DFT results

- tetragonal HgZn4STe4 (I-4): r²SCAN (remark: without LO-TO splitting) highest Γ-point phonon frequency 277 cm^-1
- cubic CoMn (Pm-3m): PBEsol (remark: without LO-TO splitting) highest Γ-point phonon frequency 276 cm^-1
- monoclinic Sr2Sc2O5 (C2/m), lattice fixed to that of Ba2Sc2O5: PBEsol (remark: without LO-TO splitting) highest Γ-point phonon frequency 580 cm^-1
- Mg3ZnO4 (Pm-3m), -1% biaxial strain in the (001) plane: PBEsol (remark: without LO-TO splitting) highest Γ-point phonon frequency 535 cm^-1
- Gd3RbNa2S6 (C2/m): r²SCAN (remark: without LO-TO splitting) highest Γ-point phonon frequency 277 cm^-1
- PtCl2Br2 (P2/m): HSE06+D3(BJ) (remark: doubtful; without LO-TO splitting) highest Γ-point phonon frequency 348 cm^-1
- tetragonal Y4InZn (P4/mmm): r²SCAN (remark: without LO-TO splitting) highest Γ-point phonon frequency 143 cm^-1
- monoclinic VAs4 (C2/c): PET-OMat-S (machine-learned potential) (remark: without LO-TO splitting) highest Γ-point phonon frequency 279 cm^-1
- NaAuF6 (R-3): vdW-DF-C09 (remark: without LO-TO splitting) highest Γ-point phonon frequency 591 cm^-1
- rhombohedral Mg2RuGa3 (R-3m), biaxially strained by -3% in the (0001) plane, cell otherwise fixed: HSE06 (remark: without LO-TO splitting) highest Γ-point phonon frequency 352 cm^-1
- NiSi2P3 (Imm2), +3% uniaxial strain along [100]: PBEsol (remark: without LO-TO splitting) highest Γ-point phonon frequency 499 cm^-1
- cubic TaIrCo4 (F-43m): PET-OMat-S (machine-learned potential) (remark: without LO-TO splitting) highest Γ-point phonon frequency 362 cm^-1
- AlPS4 (I-4): PET-OMAD-S (machine-learned potential) (remark: without LO-TO splitting) highest Γ-point phonon frequency 539 cm^-1
- cubic CaLiScIn (F-43m): r²SCAN (remark: without LO-TO splitting) highest Γ-point phonon frequency 280 cm^-1
- rhombohedral MgCd2Zn2O5 (R3m): SevenNet-l3i5 (machine-learned potential) (remark: without LO-TO splitting) highest Γ-point phonon frequency 571 cm^-1
- rhombohedral HfSeH2 (R3m), biaxially strained by -2.25% in the (0001) plane, cell otherwise fixed: BLYP (remark: without LO-TO splitting) highest Γ-point phonon frequency 1426 cm^-1
- CsCaP (P4/nmm), at 4 GPa: r²SCAN (remark: without LO-TO splitting) highest Γ-point phonon frequency 285 cm^-1
- BaNi2P2 (I4/mmm), at 4.5 GPa: CHGNet 0.3.0 (machine-learned potential) (remark: without LO-TO splitting) highest Γ-point phonon frequency 282 cm^-1
- orthorhombic Zr2TiN (Immm): PET-MAD-S 1.6 (machine-learned potential) (remark: without LO-TO splitting) highest Γ-point phonon frequency 638 cm^-1
- tetragonal SrMg2H6 (P4/mmm), under 4 GPa: HSE06 (remark: without LO-TO splitting) highest Γ-point phonon frequency 1968 cm^-1
- monoclinic Ta2WO8 (Cm), +2.25% equibiaxial strain in (001): r²SCAN (remark: without LO-TO splitting) highest Γ-point phonon frequency 910 cm^-1
- tetragonal CuInSiS4 (I-4): optB88-vdW (remark: without LO-TO splitting) highest Γ-point phonon frequency 500 cm^-1
- Rb3TeF (Pm-3m), +3% biaxial strain in the (001) plane, other dimensions held: r²SCAN (remark: without LO-TO splitting) highest Γ-point phonon frequency 189 cm^-1
- cubic Ba2ScRuO6 (Fm-3m): PBEsol (remark: not the ground state; without LO-TO splitting) highest Γ-point phonon frequency 754 cm^-1